Calculated properties

Formula & Theory & Remark & Result \\
\hline
hexagonal MoTe$_{2}$(0001) deposited on Sc$_{2}$Si$_{2}$O$_{7}$(010) & r2SCAN+rVV10 & - & work of separation 0.445 J/m²; shortest distance across 3.05 Å; interface dipole -0.0659 eV \\
Fe(110) coating on Sn-terminated Zr$_{2}$SnC(0001) & r2SCAN+rVV10 & - & work of separation 3.26 J/m²; work of adhesion (at most twice the metal's surface energy) 3.26 J/m²; contact angle 81.6 degrees; spacing 2.27 Å \\
NiAl(110) on Mo2C(111) (ζ-Fe2N structure) & r2SCAN+rVV10 & - & work of separation 2.85 J/m²; work of adhesion (at most twice the metal's surface energy) 2.85 J/m²; contact angle 64.8 degrees; spacing 1.80 Å \\
Y$_{3}$Ge$_{5}$(001) deposited on cubic La(110) & r2SCAN+rVV10 & - & work of separation 2.46 J/m²; shortest distance across 2.80 Å; contact potential 1.48 eV \\
MgGeP$_{2}$(100) deposited on Cu$_{2}$O(111) & r2SCAN+rVV10 & - & work of separation 1.62 J/m²; shortest distance across 2.01 Å; interface dipole 0.690 eV \\
Pt$_{6}$Si$_{5}$(001) deposited on CuAl(11$\bar{2}$) & r2SCAN+rVV10 & - & work of separation 3.16 J/m²; shortest distance across 2.41 Å; contact potential 0.798 eV \\
Pt(111) deposited on MgAl$_{2}$O$_{4}$(111), fit 3 & r2SCAN+rVV10 & this method failed a lab check: work of separation & work of separation 2.42 J/m² \\
P21/c La2Si2O7(100) on I4/mcm BaTe2(100) & r2SCAN+rVV10 & - & work of separation 0.467 J/m²; shortest distance across 2.64 Å; interface dipole -0.929 eV \\
Mo$_{3}$B$_{2}$(100) deposited on BaSe$_{3}$(100) & r2SCAN+rVV10 & this method failed a lab check: work of separation & work of separation 2.97 J/m² \\
VNi$_{3}$(001) deposited on ZrN(100) & r2SCAN+rVV10 & - & work of separation 3.19 J/m²; shortest distance across 1.90 Å; contact potential 2.71 eV \\
In(101) deposited on Sc$_{5}$Ge$_{3}$(10$\bar{1}$0) & r2SCAN+rVV10 & - & work of separation 2.15 J/m²; shortest distance across 2.77 Å; contact potential 0.786 eV \\
InSiTe$_{3}$(0001) deposited on CdBr$_{2}$(0001) [4H polytype] & r2SCAN+rVV10 & - & work of separation 0.237 J/m²; shortest distance across 4.05 Å; interface dipole 0.0394 eV \\
Hg$_{3}$S$_{2}$Cl$_{2}$(100) deposited on cubic CdSe(100) & r2SCAN+rVV10 & - & work of separation 0.827 J/m²; shortest distance across 2.51 Å; interface dipole 0.592 eV \\
Ti$_{2}$N(110) deposited on NbSb$_{2}$(20$\bar{1}$) & r2SCAN+rVV10 & - & work of separation 3.26 J/m²; shortest distance across 2.60 Å; contact potential -1.27 eV \\
Re(0001) deposited on SnSe(100) [Pnma] & r2SCAN+rVV10 & this method failed a lab check: work of separation & work of separation 1.86 J/m² \\
MgSe(100) deposited on CaUO$_{4}$(01$\bar{1}$2) & r2SCAN+rVV10 & - & work of separation 0.602 J/m²; shortest distance across 2.05 Å; interface dipole 0.515 eV \\
P21/m HfSe3(001) on R-3c Ga2O3(01-12), fit 2 & r2SCAN+rVV10 & - & work of separation 0.441 J/m²; shortest distance across 2.98 Å; interface dipole -0.647 eV \\
Co$_{2}$FeAl(111) deposited on Pb(110), fit 4 & r2SCAN+rVV10 & - & work of separation 1.99 J/m²; shortest distance across 2.65 Å; contact potential 0.484 eV \\
RbPrSe$_{2}$(10$\bar{1}$4) deposited on DyCl$_{3}$(010), fit 2 & r2SCAN+rVV10 & - & work of separation 0.207 J/m²; shortest distance across 3.21 Å; interface dipole 0.204 eV \\
monoclinic Al$_{2}$O$_{3}$(100) deposited on KAuO$_{2}$(010) & r2SCAN+rVV10 & - & work of separation 0.293 J/m²; shortest distance across 2.95 Å; interface dipole 0.607 eV \\
NaYS$_{2}$(0001) deposited on BaMg$_{2}$As$_{2}$(0001) & r2SCAN+rVV10 & - & work of separation 0.485 J/m²; shortest distance across 2.75 Å; interface dipole -1.87 eV \\
Ba$_{2}$HfS$_{4}$(001) deposited on CaO(100) & r2SCAN+rVV10 & - & work of separation 0.487 J/m²; shortest distance across 2.91 Å; interface dipole 0.573 eV \\
NiAl(110) deposited on CaO(100) & r2SCAN+rVV10 & this method failed a lab check: work of separation & work of separation 0.848 J/m² \\
Cmcm Ta3N5(110) on Fd-3m MgAl2O4(111) & r2SCAN+rVV10 & - & work of separation 2.36 J/m²; shortest distance across 1.80 Å; interface dipole 3.29 eV \\